First-principles data

According to r2SCAN+rVV10, the band of the symmetric stretch of H bonded to Ru and Si (mixed with the antisymmetric stretch of H bonded to Ru and Si; 2 modes per cell) at the reacting site after the step SiH3(NiPr2) → SiH3* + NiPr2* on Ru(0001) (clean) (cell covering 1.0 square nanometres) (remark: not checked against measurements; the product may have lower forms) has an out-of-plane IR intensity per cell of 10 km/mol.
At the DFT-PBEsol level, the band of the wag of CH2 bonded to two C (mixed with the wag of CH2 bonded to C and N; bend of OH bonded to Si; the higher in wavenumber of 2 such; one mode per cell) at the reacting site after the step O-H* + SiMe3(NC4H8) → O-SiMe2(NC4H8)* + CH4 on α-cristobalite SiO2(101) slab bearing 4.9 single silanols (≡Si-OH) per square nanometer of surface (cell covering 1.6 square nanometres) (remark: not checked against measurements; the product may have lower forms) shows an out-of-plane IR intensity per cell of 0.2 km/mol.